Computed values

formula, space group, case, method, result
CaS3Sn2, P-3m1, -, HSE06, crystallographic density D_x 4.230 g cm⁻³; mean distance to the closest neighbouring atom 2.886 angstrom; cell length a 4.095 angstrom; cell parameter along the c axis 10.10 angstrom; average distance from S to its 6 nearest neighbors 2.903 angstrom
AuCd2Co2RhTa2, P-4m2, "(1,1) superlattice", PBEsol, crystallographic density D_x 13.73 g cm⁻³; mean distance to the closest neighbouring atom 2.695 angstrom; cell length a 4.094 angstrom; cell parameter along the c axis 7.249 angstrom; average distance from Rh to its 12 nearest neighbors 2.758 angstrom; average distance from Au to its 12 nearest neighbors 2.818 angstrom